First-principles data

Within r²SCAN, GaZn7 (I4/mmm) is found to have an unscreened free-electron (Drude) plasma energy of 11.10 eV, a lowest unscreened intraband plasma energy over electric-field directions of 10.99 eV, a lowest plasmon energy ħω_pl of 12.53 eV, a plasmonic quality factor −ε1/ε2 at 633 nm of 5.5, a solar absorptivity of the opaque material of 8 % and a daylight transmittance of a 10 nm film of 23 %.

Within r²SCAN, ZnPt2ScBa (I-4m2) is found to have an unscreened free-electron (Drude) plasma energy of 3.45 eV, a lowest unscreened intraband plasma energy over electric-field directions of 3.26 eV, a lowest plasmon energy ħω_pl of 7.85 eV, a plasmonic quality factor −ε1/ε2 at 633 nm of 0.24, a solar absorptivity of the opaque material of 47 % and a daylight transmittance of a 10 nm film of 41 %.

Co2HoSi2 (I4/mmm) was studied in r²SCAN, where its unscreened free-electron (Drude) plasma energy equals 4.10 eV, its lowest unscreened intraband plasma energy over electric-field directions equals 3.48 eV, its lowest plasmon energy ħω_pl equals 17.62 eV, its plasmonic quality factor −ε1/ε2 at 633 nm equals 0.20, its solar absorptivity of the opaque material equals 45 % and its daylight transmittance of a 10 nm film equals 39 %.

In2Pt3Ba (P6/mmm) was studied in r²SCAN, where its unscreened free-electron (Drude) plasma energy equals 5.17 eV, its lowest unscreened intraband plasma energy over electric-field directions equals 3.14 eV, its lowest plasmon energy ħω_pl equals 11.14 eV, its plasmonic quality factor −ε1/ε2 at 633 nm equals 0.80, its solar absorptivity of the opaque material equals 35 % and its daylight transmittance of a 10 nm film equals 38 %.

Within r2SCAN+rVV10, PtLa5Se4 (I4/mmm) is found to have an unscreened free-electron (Drude) plasma energy of 3.11 eV, a lowest unscreened intraband plasma energy over electric-field directions of 2.43 eV, a lowest plasmon energy ħω_pl of 11.57 eV, a plasmonic quality factor −ε1/ε2 at 633 nm of 0.11, a solar absorptivity of the opaque material of 51 % and a daylight transmittance of a 10 nm film of 70 %.

Within r²SCAN, Y2Cu2Ga (Immm) is found to have an unscreened free-electron (Drude) plasma energy of 4.02 eV, a lowest unscreened intraband plasma energy over electric-field directions of 3.30 eV, a lowest plasmon energy ħω_pl of 13.50 eV, a plasmonic quality factor −ε1/ε2 at 633 nm of 0.63, a solar absorptivity of the opaque material of 38 % and a daylight transmittance of a 10 nm film of 34 %.

Within r²SCAN, InIrSc (P-62m) is found to have an unscreened free-electron (Drude) plasma energy of 3.52 eV, a lowest unscreened intraband plasma energy over electric-field directions of 3.31 eV, a lowest plasmon energy ħω_pl of 12.31 eV, a solar absorptivity of the opaque material of 48 %, a daylight transmittance of a 10 nm film of 26 % and a hyperbolic bandwidth of 0.00 eV.

Within r²SCAN, Zr6Sb2N (C2/m) is found to have an unscreened free-electron (Drude) plasma energy of 2.84 eV, a lowest unscreened intraband plasma energy over electric-field directions of 1.97 eV, a lowest plasmon energy ħω_pl of 17.27 eV, a solar absorptivity of the opaque material of 46 %, a daylight transmittance of a 10 nm film of 24 % and a hyperbolic bandwidth of 0.00 eV.